Computed values

| compound | symmetry | system | theory | remark | result |
|---|---|---|---|---|---|
| orthorhombic Mo3Cr | Immm | (001)-plane biaxial strain: +1% | SevenNet-0 (machine-learned potential) | doubtful: it relaxed to a cell whose proportions differ from the given one's by over 8% | lowest zone-center optical phonon frequency (negative if imaginary) 112.5 cm⁻¹ |
| tetragonal YRu2P2 | I4/mmm | same cell size and shape as ScRu2P2 | r²SCAN-L | - | calculated electronic band gap 0.00 eV |
| MgHfNi2 | Immm | - | r²SCAN+rVV10 | - | mean atomic volume 14.5 A^3/atom |
| monoclinic ordered Sc0.5In0.5WN3 | Pm | (100)-plane biaxial strain: -1% | r2SCAN meta-GGA | without LO-TO splitting | ω_max(Γ) 983 cm⁻¹ |
| Cs2AgAuTe2 | P-6m2 | +1% uniaxial strain along [0001], other dimensions held | r²SCAN50 | - | calculated lowest direct bandgap 2.640 eV; E(ε) − E(0) 0.408 meV atom⁻¹; stress along the uniaxial loading direction (positive for tension) 0.359 GPa |
| monoclinic HfSnSi2CGe3 | Cm | - | BEEF-vdW | - | DOS within ~0.2 eV of EF 0.205 states/eV per atom |
| TaMn4Ru | F-43m | -2% biaxial strain in the (111) plane | DFT (PBEsol) | - | lowest zone-center optical phonon frequency (negative if imaginary) 118.1 cm⁻¹ |
| AgAl | P4mm | - | DFT (PBEsol) | - | DOS within ~0.2 eV of EF 0.343 states/eV per atom |
| NaSbSe2 | R-3m | +1.5% biaxial strain in the (11-20) plane | r2SCAN meta-GGA | without LO-TO splitting | ω_max(Γ) 190 cm⁻¹ |
| tetragonal AlVPd2 | P4/mmm | - | DFT (PBEsol) | - | elastic modulus C13 168.3 GPa; elastic modulus C33 252.0 GPa; elastic modulus C44 117.7 GPa; directionally averaged bare plasma frequency 5.177 eV; free-carrier plasma energy in the ab plane 5.220 eV; unscreened plasma frequency along c 5.089 eV |
| tetragonal MgIn2GeN4 | I-4 | - | DD-r²SCANH | - | calculated lowest direct bandgap 2.162 eV |
| Zr3SeS5 | R3 | +0.5% biaxial strain in the (0001) plane | r²SCAN+D3(BJ) | - | calculated lowest direct bandgap 1.591 eV |
| orthorhombic ordered In0.75Al0.25P0.5Sb0.5 | Pmm2 | same cell size and shape as In3AlAs2Sb2 | GW (G0W0@HSE06) | - | calculated electronic band gap 0.58 eV |
| monoclinic CaBiS2Br | C2/m | +3% (010) biaxial strain, out-of-plane dimension fixed | r2SCAN meta-GGA | - | εs 18.4 |
| RuAlO4 | P21/c | - | HSE06 hybrid DFT | doubtful | mean atomic volume 9.6 A^3/atom |
| La2Y2O | P4/mmm | - | optB88-vdW | - | ΔHf -1.28 eV atom⁻¹ |